Simulation summary

Q: What does vdW-DF-cx give for B2 NiTi?
A: The mean density of states in a window of roughly ±0.2 eV centred on EF is 1.393 states/eV per atom and the mean Fermi speed is 3.407 10⁵ m/s.

Task: estimate the HSE06 result for Pd2Ni2GeTa [P4mm, no. 99].
Answer: mean density of states in a window of roughly ±0.2 eV centred on EF 0.239 states/eV per atom

Task: estimate the SCAN result for V4C2SnPb [P-6m2, no. 187] (remark: doubtful: the average over energy may be far from the value at the Fermi level itself, and can even change the other way).
Answer: mean density of states in a window of roughly ±0.2 eV centred on EF 0.574 states/eV per atom

Q: What does PBEsol give for Fe2CoMn3Ni2 intermetallic [R3m, no. 160] (remark: doubtful)?
A: The mean density of states in a window of roughly ±0.2 eV centred on EF is 1.284 states/eV per atom, the spin polarization near EF is -7.62 % and the maximum atom-resolved spin moment is 1.427 μ_B.